CH2C(OH)CHCO* dissociation to CH2C(O)CHCO* + H* at the (111) surface of nickel was studied in rev-vdW-DF2 (remark: not checked against measurements), where its reaction energy at infinite separation of the adsorbed species equals -0.33 eV. A defect pair of a F interstitial and a substitutional O impurity at the C site in 4H-silicon carbide (4H polytype, charge 0, spin 1/2, on the quasi-cubic site of C, about Cs symmetry, nucleus: O with 2 Si at 1.63 Å, part of the defect, 2.94 Å from the atom with the most spin) was studied in r²SCAN on HSE06 geometries (remark: in a test radical the isotropic part was over 25% off the all-electron value), where its isotropic hyperfine interaction with the oxygen-17 nucleus equals -28.0 MHz and its oxygen-17 anisotropic hyperfine constant b, defined by A∥ = a + 2b equals -0.46 MHz. C2H6 adsorbed on monolayer MoS2 (freestanding) (associative (non-dissociative) adsorption at 0.72 nm⁻²) was studied in RPBE-D3//r²SCAN+rVV10 (remark: not checked against measurements), where its adsorption energy E_ads (negative = exothermic) equals -0.24 eV. Within HISS, F_i in a-In-Ga-Zn-O (In:Ga:Zn = 4:2:3) (fluoride site at q = -1, F–In bond lengths 2.09 and 2.09 Å, Fermi level at the CBM, referenced to ½F2) (remark: a learned potential made the glass; not checked against measurements; one site in one model; includes a lasting rearrangement of the glass) is found to have a formation energy in charge state -1 of -4.71 eV. An O vacancy (charge +2; 1.7 Å into the amorphous SiO2 from the interface at the C face (000-1) of 4H-SiC; nearest its centre are O at 2.0 Å, Si at 2.0 Å and O at 2.4 Å) in a stack of SiO2 on the polar planes of SiC (4H polytype) was studied in PBEsol on HSE06 geometries (remark: atoms' shifts narrowly missed their lab check; one small model of the interface), where its defect-induced initial-state O 1s core-level shift for one atom 3.6 Å from the defect center equals 1.22 eV, its defect-induced initial-state O 1s core-level shift for one atom 3.9 Å from the defect center equals 0.79 eV and its defect-induced initial-state C 1s core-level shift for one atom 4.0 Å from the defect center equals 0.95 eV. A Cl atom (bonded to Si and Co of the surface) of reacted SiHCl3 (split into Cl2Si (on Co and Si), H (on Si) and Cl (on Co and Si)) on uncovered (111) face of CoSi2 with a terminal silicon–cobalt–silicon trilayer (surface coverage 0.91 nm⁻²) was studied in r²SCAN on r²SCAN+rVV10 geometries (remark: other products may be lower), where its initial-state Bader charge of Cl (no core hole) equals -0.66 e, its q_Bader(Cl) with the core hole (hole charge included) equals -0.09 e and its Bader electron gain ΔN of the adsorbate in response to core ionization (overestimates the transferred charge) equals 0.48. Within RPBE//rev-vdW-DF2, the decomposition of adsorbed SiH3Br to adsorbed SiH3 and adsorbed Br on the silicon-terminated (10-11) face of hexagonal MoSi2 (remark: not checked against measurements; the surface itself rearranges) is found to have a reaction energy at infinite separation of the adsorbed species of -0.69 eV. Within DFT (r2SCAN), a Zn atom (bonded to 4 O; to 5 O without the defect; 2.53 Å from the defect) at an O vacancy (charge 0; the missing O was bonded to 1 In, 1 Ga and 1 Zn; nearest metals Ga at 1.6 Å, In at 2.4 Å, Zn at 2.5 Å, Zn at 2.8 Å and In at 3.0 Å) in amorphous InGaZnO4 (cooled at 270 K/ps) (remark: such values missed their lab check; a learned potential made the glass; it may ionize in a larger cell) is found to have a nuclear quadrupole coupling constant C_Q of ⁶⁷Zn of 41.7 MHz and a η (EFG) of 0.25. A substitutional Si impurity at the Al site in aluminum nitride (charge 0, spin 1/2, about Cs symmetry, nucleus: Si with 4 N at 1.80 to 1.89 Å, part of the defect and with the most spin) was studied in r²SCAN on HSE06 geometries (remark: this charge is never the stable one), where its spin density integrated over the atom's Voronoi cell equals 0.226 electrons. Within CCSD(T)//ωB97X-D3(BJ), the gas-phase EI fragmentation Al(O)H + e⁻ → [AlH]⁺ + O + 2e⁻ (remark: not checked against measurements) is found to have a 0 K thermochemical threshold energy of 13.50 eV. MoO2Cl2 adsorbed on a full inhibitor layer of aniline (bound by aniline + OH* → C6H6N* + H2O; 3.4 per nm²) on amorphous SiO2 film surface with an areal OH density of 4.1/nm² (1.45 nm² supercell) was studied in HSE06-D3(BJ)//r²SCAN+rVV10 (remark: not checked against measurements; one patch of a glass that a learned potential made; the slab has a lower form), where its molecular adsorption energy (negative if bound) equals -0.70 eV. tetragonal Ca5Pt3 (I4/mcm) (r2SCAN-relaxed structure) was studied in PBEsol + Boltzmann transport with a constant relaxation time (remark: the same calculation in r2SCAN missed its lab check on Hall coefficients for a constant mean free path), where its ordinary low-field Hall coefficient R_H for B ∥ a at 295 K (negative for electrons) equals 2.84 ×10⁻¹⁰ m³/C, its low-field ordinary R_H (295 K, H ∥ c) equals 2.88 ×10⁻¹⁰ m³/C and its 295 K ordinary Hall coeff. (low field, avg. over directions, − for electrons, + for holes) equals 2.85 ×10⁻¹⁰ m³/C. 1L-GeS in the SnS-type phase (relaxed from an initially polar configuration at a biaxial strain of +4%) was studied in DFT (r2SCAN) (remark: not checked against measurements), where its energy of the valence band top measured from the vacuum level above equals -5.417 eV and its E_CBM w.r.t. the vacuum above the top surface equals -3.173 eV. Within r²SCAN+rVV10, the etch step HCl(g) → Cl (on 1 Ru) + H (on 1 O) (HCl splitting its H-Cl bond, starting over Ru and O) on Ru(0001), with a quarter layer of O in hcp hollows (2×2) (1.01 nm² surface cell) (remark: not checked against measurements; no saddle was found) is found to have a ΔE‡ relative to the initial state of 0.00 eV. Ta on Si's site in diamond cubic Si (Fd-3m) (net spin 0 μB at charge +1 and 1 μB at charge 0) was studied in DFT (r2SCAN) (remark: one vibration describes it poorly; such values missed their lab check), where its Huang–Rhys factor in charge state +1, starting from the geometry of charge state 0 equals 8.8, its ħΩ (charge +1, +1/0 configuration coordinate) equals 12 meV, its Huang–Rhys factor in charge state 0, starting from the geometry of charge state +1 equals 41, its ħΩ (charge 0, +1/0 configuration coordinate) equals 11 meV and its free-to-bound emission linewidth at 0 K (electron capture in charge state +1) equals 0.03 eV. the Pt + S dissociation channel of the isolated PtS molecule was studied in ωB97M-V//ωB97X-D3(BJ) (remark: not checked against measurements; includes a large, rough spin-orbit shift; a ground state's spin is unsure), where its BDE at 0 K equals 3.70 eV. A vacancy of Al next to interstitial H in theta-Al2O3 (C2/m) (in its lowest form at each charge) was studied in DD-r²SCAN (remark: not checked against measurements), where its (-1/-2) double acceptor level above the valence band equals 3.19 eV, its pressure coefficient of the (-1/-2) charge transition level with respect to the valence band edge equals 5 meV/GPa and its pressure coefficient of E_C − ε(-1/-2) equals 40 meV/GPa. Within HSE06 ΔSCF on r²SCAN+rVV10 geometries, a Hf atom (bonded to 4 Cl, and to 2 O of the surface) of intact adsorbed HfCl4 on hydroxylated monoclinic HfO2(-111), with 2.3 terminal OH and 2.3 bridging OH per nm² (coverage 0.76 per nm²) (remark: not checked against measurements; partly dissociated, with a bond stretched by over 18%; at best metastable, as a reacted form is lower; a bond of the surface opens; less sure for a transition metal in a compound) is found to have a Hf 4f7/2 binding energy shift relative to Hf bonded to 4 Cl in gas-phase HfCl4 of -2.24 eV. Within DFT (r2SCAN), slip by 1/2[1-10] on the (111) plane in tetragonal CuAu (P4/mmm) is found to have a modulus of the Burgers vector for this slip of 2.864 angstrom. the acidic hydrolysis of SiF3-OH at the Si-O bond by H3O⁺ in aqueous solution (associative pathway, 3 additional explicit waters, etchant concentration 1 mol/L) was studied in LC-ωPBE-D3(BJ)/SMD//B3LYP-D4 (remark: this method missed its lab check; probably too high, as the hydronium must stay beside the bond), where its Gibbs free energy of the reactant complex relative to the separated reactants at 25 °C equals 31.9 kJ mol⁻¹, its ΔG‡(TS1) vs. separated reactants (Si–O formation, 25 °C) equals 56.4 kJ mol⁻¹, its relative free energy ΔG of the adduct IM1 at 25 °C (separated reactants taken as zero) equals 48.9 kJ mol⁻¹, its Gibbs energy ΔG at 25 °C of transition state 2 (2 hydrogen transfers) referenced to infinitely separated reactants equals 67.3 kJ mol⁻¹, its second-intermediate free energy referenced to the free reactants (adduct, 25 °C) equals 48.3 kJ mol⁻¹ and its ΔG(TS3, Si–O cleavage) vs. separated reactants at 25 °C equals 57.7 kJ mol⁻¹. the rupture of the Si–N linkage upon HF2⁻ attack on Si(NHSiH3)F2–NHSiH3 (a molecular model of silicon nitride) in aqueous media (associative pathway, 3 additional explicit waters, etchant concentration 1 mol/L) was studied in LC-ωPBE-D3(BJ)/SMD//B3LYP-D4 (remark: this method missed its lab check; the change with temperature is unreliable; ωB97M-V's Si-N barriers are far below those from measured etch rates), where its log10 of the Eyring rate constant per bond (s⁻¹) at 80 °C and 1 M etchant equals 6.3. Within r²SCAN+rVV10, the reaction SiH4(g) → SiH3* + H* (dissociative adsorption) at the two atoms of one dimer (bare Ge and bare Ge) on adsorbate-free Si(001)-(2×1) (2.36 nm² surface cell) is found to have an interatomic distance of the newly created Si-Ge bond in the reaction product of 2.37 angstrom and an interatomic distance of the newly created H-Ge bond in the reaction product of 1.54 angstrom. Within PBE0-D3(BJ)//ωB97X-D3(BJ), gaseous Ge(OH) (name: hydroxogermanium) (remark: not checked against measurements) is found to have a vertical ionisation energy (VIE) of 7.18 eV, an adiabatic IP of 6.92 eV, an EA_vert of 0.56 eV, an adiabatic electron affinity of 0.67 eV and an E(neutral) − E(anion) at the anion's equilibrium geometry of 0.77 eV. Within PBEsol + Boltzmann transport with a constant mean free path, B2 HfRu (r2SCAN-relaxed structure) (remark: the same calculation in r2SCAN missed its lab check) is found to have a 1/(e·abs(mean R_H)) at 295 K of 2.78 ×10²² cm⁻³ and a Hall-effect mobility at 295 K per nm of carrier mean free path of 1.04 cm²/(V s).